Calculated properties

Compound; Space group; System; Theory; Remark; Result
Janus SnSSe; -; +0.75% (0001) biaxial strain; DFT (LDA); doubtful; hole mass (harmonic mean over directions) 0.597 m_e
TaMo5; P2/m; -; EAM (force field); -; volume 15.9 Å³/atom
TiTaCo6; P4/mmm; -; DFT-PBEsol; -; formation energy -0.28 eV/atom
alpha-lithium metaaluminate; No. 166; [0001] axis strained uniaxially by -0.5%; HSE06@PBE; -; computed band gap 8.34 eV